compound	symmetry	case	method	result	observed
NbSb6O12	R-3	on the lattice of NbBi6O12	HSE06	theoretical electronic band gap 0.0 eV	-
Pb2Hg4SSe5	P3m1	-	PET-MAD-S 1.6+D3(BJ) (machine-learned potential)	atomic volume 32 Å3/atom	-
ZnWO4	I41/a	-	HSE06	density 7.503 g cm⁻³; mean NN distance 1.838 angstrom; cell length a 4.820 angstrom; c 11.94 angstrom; average Zn-site bond length (8 nearest neighbors) 2.348 angstrom	ZnWO4 (sanmartinite, P2/c): density 7.872 g/cm³ (X-ray density)
Co3PdPt2	Amm2	on the lattice of Co3PdNi2	r²SCAN	mean density of states in a window of roughly ±0.2 eV centred on EF 0.573 states/eV per atom; degree of spin polarisation around EF -59.98 %; maximum spin magnetic moment on a single atom 2.052 μB	-